## Li2MnSnSe4 (I-4)
DFT-r2SCAN results
volume: 25.6 Å³/atom

## Ruddlesden-Popper Ba$_{4}$Zr$_{3}$S$_{10}$ (I4/mmm)
r2SCAN+rVV10 results
volume: 26.2 Å³/atom